Simulation summary

| Formula | Symmetry | Theory | Result |
|---|---|---|---|
| Eu2GeB2O8 | Pbcn | r2SCAN meta-GGA | nearest neighbours (B–O) 1.44 Å; nearest neighbours (Ge–O) 1.73 Å; nearest neighbours (Eu–O) 2.31 Å |
| Na2Mo4O13 | P-1 | r2SCAN meta-GGA | energy of formation -2.1 eV per atom |
| CsAu2UI8 | C2/m | r²SCAN+rVV10 | sizes of spin moments (with spin-orbit coupling, U) 1.37 μB |
| Y2FeB10 | Pbam | r2SCAN meta-GGA | shear modulus 125 GPa; Young's modulus 307 GPa; Poisson ratio 0.23; density 4.45 g/cm³; hydrostatic bulk modulus 187 GPa; universal anisotropy index 1.3 |
| Ca3Ni2Ge2 | Pbcm | r2SCAN meta-GGA | nearest neighbours (Ni–Ge) 2.43 Å; nearest neighbours (Ca–Ni) 2.86 Å; nearest neighbours (Ca–Ge) 2.91 Å |
| Ti4Pd3Pt | Pmmm | r2SCAN meta-GGA | electrons per atom (filled shells, Ti 3d) 2.8; band centre from the Fermi level (filled shells, Ti 3d) -2.13 eV; electrons per atom (filled shells, Pd 4d) 9.2; band centre from the Fermi level (filled shells, Pd 4d) -3.96 eV; electrons per atom (filled shells, Pt 5d) 8.9; band centre from the Fermi level (filled shells, Pt 5d) -4.40 eV |
| Ag7SbSe6 | R3 | r2SCAN meta-GGA | mean Bader basin volume (Ag) 19.2 Å³; mean Bader basin volume (Sb) 19.1 Å³; mean Bader basin volume (Se) 27.1 Å³ |
| ErZnSn2 | P4/nmm | r2SCAN meta-GGA | interband ε2 (0.5 eV) 81; interband ε2 (0.75 eV) 33; interband ε2 (1 eV) 21; interband ε2 (1.25 eV) 16; interband ε2 (1.5 eV) 18; interband ε2 (2 eV) 25 |